DFT results

hydrogen interstitial in melt-quenched amorphous InGaZnO4 (270 K/ps), average over samples by HISS (remark: a learned potential made the glass; not checked against measurements) → thermodynamic transition level (+1/-1) below EC (most favorable site per charge state, only hydride configurations at q = -1) -0.51 eV